ScMg3Ag in Pnma; r²SCAN; net spin moment 0.09 μB/atom
CoV2F9 in C2; r2SCAN+U; logarithmic derivative of the magnetic moment with respect to volume 0.07; bulk modulus 88.0 GPa
(H6IO6)(HSO4) in P-1; r2SCAN+rVV10; ΔE_hull 37 meV per atom; cohesive energy per atom 3.52 eV/atom; density 2.91 g/cm3; formation enthalpy with spin-orbit coupling -0.913 eV/atom
LiAcO(TeO3) in P21/m; r²SCAN; occupation n_6d per Ac atom 1.1; Ac 6d-band center vs. VBM (occupied states) -2.76 eV; occupation n_5f per Ac atom 0.4; Ac 5f-band center vs. VBM (occupied states) -2.42 eV; occupation n_5s per Te atom 1.3; Te 5s-band center vs. VBM (occupied states) -8.35 eV
Er2(SO4)3 in Pbcn; r2SCAN shifted to the HSE06 gap; refractive index n (λ → ∞) 1.55; ε_inf 2.40; real refractive index (589 nm) 1.56; birefringence in the long-wavelength limit 0.002; birefringence at 589 nm 0.002; V_d 70
alpha-FeMoO4; r2SCAN+U; largest sphere-integrated spin magnetic moment 3.45 μ_B
Sr3Zn4Sn2 in C2/m; r²SCAN; colour parameter L* 78; color coordinate a* 3; yellowness (b*) 13; CIE 1976 a,b chroma 13
Zr2Cu7 in C2/m; r²SCAN; V/N 13.8 Å3/atom